Calculated properties

PET-OMat-S (machine-learned potential) run on tetragonal Cu2ZnSiTe4 in No. 82 finished: lowest q = 0 optical phonon frequency ν_opt (minus sign if imaginary) = 55.04 cm⁻¹
DFT-LDA run on trigonal GaAl2NP2 in No. 156, +1% equibiaxial strain in (0001), other strain components zero (remark: doubtful: the gap is so narrow that the bands may be crossed or inverted) finished: computed band gap = 0.08 eV
rVV10 run on orthorhombic GaAlTeS2 in No. 36 (remark: doubtful: the cell and its end members may not have kept one structure) finished: ΔE_mix vs. Cmc21 GaAlS3 and Cmc21 GaAlTe3 = 61.83 meV atom⁻¹
SevenNet-0 (machine-learned potential) run on rhombohedral CdPbO3 in No. 148 finished: volume per atom = 14.7 Å3/atom
r2SCAN meta-GGA run on In4AsP3 in Pm-3m, -1% uniaxial strain along [110] finished: lowest q = 0 optical phonon frequency ν_opt (minus sign if imaginary) = 45.73 cm⁻¹
r2SCAN meta-GGA run on monoclinic Sr2HfPtO6 in No. 12 (remark: without LO-TO splitting) finished: highest phonon wavenumber at q = 0 (without LO–TO splitting) = 815 cm⁻¹
HSE06 hybrid DFT run on TaNb2Cr2Mo in Cmmm, -1.2% biaxial strain in the (010) plane (remark: without LO-TO splitting) finished: highest phonon wavenumber at q = 0 (without LO–TO splitting) = 290 cm⁻¹
PET-MAD-S 1.6 (machine-learned potential) run on hexagonal Zr6Si2P in No. 189 finished: volume per atom = 19.5 Å3/atom
r²SCAN+rVV10 run on orthorhombic ordered BaScAs0.5P0.5 in No. 74 finished: near-Fermi-level density of states (DOS, window half-width ≈ 0.4 eV) = 0.871 states/eV per atom
r2SCAN meta-GGA run on tetragonal La2O2Se in No. 139, +1% isotropic strain within the (001) plane finished: cell length a = 4.060 Å, c = 12.68 Å, crystal density = 6.175 g cm⁻³, nearest-neighbor distance averaged over all atoms = 2.590 Å, shortest Se–X distance (X in the first shell) = 3.469 Å, distance from Se to its farthest first-shell neighbor = 4.394 Å
SCAN run on trigonal Ta5ZrCN2 in No. 156 finished: near-Fermi-level density of states (DOS, window half-width ≈ 0.2 eV) = 0.365 states/eV per atom
SevenNet-0 (machine-learned potential) run on Zn2GaBiO6 in R3 finished: lowest q = 0 optical phonon frequency ν_opt (minus sign if imaginary) = 89.42 cm⁻¹